According to r2SCAN+rVV10, C₁₁H₁₁CuN₃O₈ (P-1, triclinic) has a magnetic moment per atom of 0.00 μB per atom.
At the HSE06 level, 6H-perovskite Ba₃LaIr₂O₉ shows a computed minimum direct band gap of 0.39 eV.
According to r2SCAN, Ti₃Cu₄In (P4/mmm, tetragonal) has an unscreened plasma energy of the conduction electrons of 3.53 eV, a lowest unscreened intraband plasma energy over electric-field directions of 2.82 eV, a position of the lowest plasmon resonance of 13.95 eV, a −Re(ε)/Im(ε) at a wavelength of 633 nm of 0.06, a solar absorptivity of the opaque material of 46 % and a visible light transmittance of a 10 nm film of 33 %.
At the r2SCAN level, SrVOSe₂ (C2/m, monoclinic) shows a 3d orbital population per V atom (occupied states) of 3.4, an occupied V 3d band centre relative to E_F of -2.30 eV, a 2p orbital population per O atom (occupied states) of 5.0, an occupied O 2p band centre relative to E_F of -3.69 eV, a 4p orbital population per Se atom (occupied states) of 4.8 and an occupied Se 4p band centre relative to E_F of -2.48 eV.